1. Ge3Si13 [Cm], +1% uniaxial strain along [100]: AM05 (remark: doubtful) electron band mass 0.30 mₑ
2. Al4S3Se3 [P2/m]: LDA electron band mass 0.28 mₑ
3. Al7As4Sb3 [R3m]: optB88-vdW electron band mass 0.09 mₑ
4. SnBaS2 [P21/c]: r²SCAN electron band mass 0.66 mₑ
5. SrCO3 (strontium carbonate) [Pnma]: PBEsol+D3 electron band mass 0.59 mₑ
6. WAs2O7 [P21/c], +2.4% biaxial strain in the (010) plane: PBE electron band mass 1.02 mₑ
7. H12CuSiN2O6 [P-1]: r2SCAN+D3(BJ) (remark: doubtful) electron band mass 3.60 mₑ
8. Al3Ga5Se8 [P3m1], +2% biaxial strain in the (0001) plane: r2SCAN+D3(BJ) electron band mass 0.53 mₑ
9. Ge3Si3N8 [R3]: PBEsol electron band mass 0.36 mₑ
10. Ca3BN3 [P4/mmm], +2.25% uniaxial strain along [100], other dimensions held: LDA electron band mass 0.36 mₑ
11. NbTaAl2O8 [Cm], -3% biaxial strain in the (001) plane, other dimensions held: PBE electron band mass 2.60 mₑ
12. VNbO5 [Cm], +1.6% biaxial strain in the (001) plane: PBEsol electron band mass 1.04 mₑ
13. Zn2Cd3CaS6 [P3m1]: PBEsol electron band mass 0.17 mₑ
14. SnGe3O8 [P2], +2% uniaxial strain along [001], other dimensions held: PBEsol electron band mass 0.18 mₑ
15. TiBa2OF6 [Cc], +3% uniaxial strain along [010]: PBEsol (remark: doubtful) electron band mass 3.71 mₑ
16. SnTi2Ba3O9 [Cmmm]: r2SCAN+D3(BJ)-ATM electron band mass 2.15 mₑ